At the r²SCAN+rVV10 level, a surface Ta atom (bonded to 5 N, and to O of the adsorbate; 0.6 Å below the adsorbate-free surface's top heavy atom) beside intact adsorbed EtOH on bare cubic TaN(100), distorted (coverage 0.65 per nm²) (remark: the thin slab distorts; the surface is metastable, as it has a lower form) shows a minimum Ta–N bond length of 2.21 Å, a longest Ta–N bond length of 2.29 Å and a distance from surface Ta to the bonded O atom of the adsorbate of 2.22 Å.
At the DFT (r2SCAN) level, the bcc Mo(110) / 6 atomic planes of Ta-terminated anti-CdI2-type Ta2N(0001) / bcc Mo(110) junction (layers bottom-up, 9:8:9 surface cells, max. strain 2.5%, close-packed directions parallel) (remark: this method missed its lab check; an idealized interface) shows a work of adhesion Wad of the interface between Ta2N and the top Mo layer of 5.68 J/m².
According to RPBE//r²SCAN+rVV10, the etch step (*Ge)2SiCl2 + HCl(g) → (*Ge)SiCl3 + *GeH (HCl breaking the Si-Ge back bond; once the site has reacted with 1 Cl2) on Cl/Si0.5Ge0.5(100)-(2×1) at a coverage of one Cl on each dimer atom (reacting Si: initial d(Si-Cl) = 2.03, 2.09 Å, d(Si-Ge) = 2.37, 2.43 Å, 2.37 Å bond broken, 1.22 nm² supercell) (remark: r2SCAN+rVV10 missed its lab check on barriers; a lower path may exist; includes the strain of a crowded layer; one random arrangement of the alloy; other bonds change too) has an Ea (from the adsorbed state) of 2.06 eV, a saddle-point energy relative to the separated-reactant asymptote of 2.15 eV, a backward activation energy Ea,b of 1.61 eV and an overall energy barrier (largest rise from any state to a later one) of 2.15 eV.
According to rev-vdW-DF2//r²SCAN+rVV10, tricarbonyl(2,3-dimethylbutadiene)ruthenium adsorbed on a full inhibitor layer of butanethiol (bound by BuSH → C4H9S* + ½ H2; 5.6 per nm²) on bare TiN(100) slab (1.78 nm² supercell) (remark: not checked against measurements; its electronic state is in doubt; the reference layer relaxed to a lower form) has a molecular E_ads, negative for exothermic adsorption of -0.40 eV.
According to RPBE//rev-vdW-DF2, Si2H6* → SiH3SiH2* + H* on Mo(110) precovered with 1.7 (CH3)3CN/nm² (surface cell area 1.75 nm²) (remark: the saddle is mainly another motion than the bond's breaking) has a reverse barrier height, Eb,rev, from products at infinite separation on the surface of 2.93 eV and a transition-state energy relative to the gas-phase reactant of 0.59 eV.
According to r²SCAN molecular dynamics, one impact of a neutral 15 eV Ar atom on rearranged form of amorphous SiO2 with F (incident along the normal, aimed at a point 0.1 Å from the highest Si atom, on a line that passes 0.89 Å from F 0.8 Å above the top and 0.10 Å from Si 0.4 Å below the top, slab at 0 K) (remark: one trajectory, not a mean; a learned potential made the glass) has an Ar projectile depth at deepest penetration (from the topmost host atom, positive downward) of -1.19 Å, a minimum over time of the distance from the projectile to the nearest F atom of 1.79 Å, a minimum over time of the distance from the projectile to the nearest O atom of 2.08 Å and a minimum over time of the distance from the projectile to the nearest Si atom of 2.02 Å.
At the PBEsol on r²SCAN geometries level, slip by 1/2[1-11] on (110) in wolfram in Im-3m, No. 229 (2% biaxial compressive strain in the plane) (remark: not checked against measurements) shows an unstable stacking-fault energy, relaxed only along the normal of 1751 mJ/m².
According to ωB97M-V//PBE0-D3(BJ), the gas-phase reaction Y(hfac)3 + H2O → Y(OH)(hfac)2 + Hhfac (hfac: hexafluoroacetylacetonato) (remark: not checked against measurements) has an enthalpy of reaction at 298 K of 108.1 kJ mol⁻¹, a free energy change ΔG for the reaction at 298 K, 1 bar of 92 kJ mol⁻¹, a free energy change ΔG for the reaction at 500 K, 1 bar of 78 kJ mol⁻¹ and a free energy change ΔG for the reaction at 700 K, 1 bar of 64 kJ mol⁻¹.